Calculated properties

We ran HSE06 ΔSCF on r²SCAN geometries on a Ga atom (neighbours O at 1.80, 1.86 and 1.88 Å; H at 1.64 Å; nearest metal Zn at 2.98 Å; 1.64 Å from the defect) at an O vacancy holding two H (charge +2; as one H on metal and a hydroxyl; the missing O was bonded to 2 Ga and 1 Zn; nearest metals Ga at 1.7 Å, Ga at 1.9 Å, In at 4.0 Å, Ga at 4.0 Å and Zn at 4.2 Å) in low-density amorphous InGaZnO₄ (5.24 g/cm³) (remark: not checked against measurements; a learned potential made the glass; without the cell's charged background, about 0.2 eV higher per unit of positive charge) and found that its Ga 2p core-level shift (CLS) from the mean Ga binding energy in the pristine film is 0.16 eV.